{"compound": "Ta5GaSi3", "space_group": "Pnma", "system": "(120) surface", "method": "r2SCAN", "surface energy per unit area [J/m²]": 2.21}
{"compound": "Pd3AuB", "space_group": "Pm-3m", "system": "(100) face", "method": "r2SCAN", "surface energy per unit area [J/m²]": 1.24}
{"compound": "Hg9Te", "space_group": "R3m", "method": "r2SCAN+rVV10", "calculated energy band gap [eV]": 0.00}
{"compound": "Mg8Hg3TcTe12", "space_group": "P1", "method": "r2SCANh", "formation energy from the elements [eV/atom]": -0.74}
{"compound": "V3Te4", "space_group": "C2/m", "method": "r2SCAN+rVV10", "theoretical density [g/cm^3]": 6.59, "decomposition energy (negative if stable) [meV/atom]": 0, "cohesion energy [eV/atom]": 4.14, "density of states at the Fermi level [per eV per atom]": 0.18}
{"compound": "Y3IrO", "space_group": "Cmcm", "method": "r2SCAN", "cell volume per atom [Å^3/atom]": 20.3}
{"compound": "Na3BiO4", "space_group": "P2/c", "method": "the study of doping limits (r2SCAN, against HSE06's band edges)", "p-type doping limit relative to the valence band maximum [eV]": 1.11, "n-type Fermi-level limit below EC [eV]": -1.28}
{"compound": "Cd2SbBr2", "space_group": "P21", "system": "(10-2) surface, against: TiO2", "method": "r2SCAN", "VBM depth below vacuum (semi-local functional) [eV]": 5.41, "electron affinity Eea calculated with a semilocal XC functional [eV]": 4.03}
{"compound": "NaTl5Ag4S10", "space_group": "I-4", "system": "neutral Ag monovacancy (V_Ag)", "method": "r2SCAN+rVV10", "change in net magnetic moment per vacancy [Bohr magnetons]": 0.00}
{"compound": "LuBiO4", "space_group": "P2/c", "method": "r2SCAN", "cell volume per atom [Å^3/atom]": 12.6}
{"compound": "Li2MgSnSe4", "space_group": "I-42m", "method": "r2SCAN+rVV10", "B0 [GPa]": 37}
{"compound": "Zn2AuScO4", "space_group": "P-3m1", "method": "the study of doping limits (r2SCAN, against HSE06's band edges)", "p-type doping limit relative to the valence band maximum [eV]": -0.56, "n-type Fermi-level limit below EC [eV]": 1.62}
{"compound": "Ca5H2Si2O8", "space_group": "P2_1/c", "method": "HSE06", "calculated lowest direct bandgap [eV]": 5.92}
{"compound": "NiPdSi", "space_group": "P4/nmm", "method": "r2SCAN", "calculated energy band gap [eV]": 0.00}
{"compound": "Sr5Co16Si8", "space_group": "Cmmm", "method": "r2SCAN", "formation energy from the elements [eV/atom]": -0.28}
{"compound": "Hf11Nb5N16", "space_group": "I4mm", "method": "PBEsol", "cell volume per atom [Å^3/atom]": 11.1}
{"compound": "Ni12Ga4B", "space_group": "P4/mmm", "method": "PBEsol", "cell volume per atom [Å^3/atom]": 10.8}
{"compound": "Na7Mg8CdOF23", "space_group": "P1", "system": "(010) face, another cut", "method": "r2SCAN+rVV10", "surface energy per unit area [J/m²]": 0.79}
{"compound": "chalcopyrite CuInTe2", "method": "r2SCAN", "magnetization M [Bohr magnetons per atom]": 0.00}
{"compound": "Si2ON2", "space_group": "R-3m", "lab value": "Si2ON2 (sinoite, Cmc21): formation enthalpy = -887.5 kJ/mol (298.15 K)", "method": "rev-vdW-DF2", "formation energy from the elements [eV/atom]": -1.57}
{"compound": "HfNi5", "space_group": "F-43m", "system": "elements: metals", "method": "r2SCAN", "minimum swap energy ΔE_swap over pairs of unlike atoms [eV]": 2.01}
{"compound": "Mo2GeB2", "space_group": "Pmmn", "method": "r2SCAN", "formation energy from the elements [eV/atom]": -0.26}
{"compound": "LiIrPd3Zn3", "space_group": "R-3m", "system": "(10-11) face", "method": "BEEF-vdW, on RPBE's structures", "energy of adsorption Ead of carbon at the BEEF-vdW level [eV]": 2.33}
{"compound": "TiSnO4", "space_group": "P2/c", "method": "r2SCAN+rVV10", "G [GPa]": 98, "tensile modulus [GPa]": 256}
{"compound": "Ca16YCu31O64", "space_group": "P1", "method": "r2SCAN+U", "formation energy from the elements [eV/atom]": -1.54}
{"compound": "BaCaSn2", "space_group": "Pmn2_1", "system": "(120) face", "method": "r2SCAN", "surface energy per unit area [J/m²]": 0.49}
{"compound": "In4TeSe3", "space_group": "P3m1", "method": "r2SCAN+rVV10", "G [GPa]": 15, "tensile modulus [GPa]": 37}
{"compound": "Mn8Ir9Au5Al4", "space_group": "Cmmm", "system": "(010) face", "method": "r2SCAN", "molecular H2O adsorption energy (DFT, r2SCAN) [eV]": -0.22}
{"compound": "LaAsTe", "space_group": "Pnma", "method": "HSE06", "calculated energy band gap [eV]": 0.43}
{"compound": "ZrTi2N3", "space_group": "Immm", "method": "r2SCAN", "B0 [GPa]": 274}
{"compound": "OsIr2", "space_group": "P4/mmm", "method": "r2SCAN+rVV10", "theoretical density [g/cm^3]": 22.70, "decomposition energy (negative if stable) [meV/atom]": 39, "cohesion energy [eV/atom]": 7.89, "density of states at the Fermi level [per eV per atom]": 0.80}
{"compound": "Ge5SiAs4", "space_group": "C2/m", "method": "r2SCAN", "cell volume per atom [Å^3/atom]": 30.4}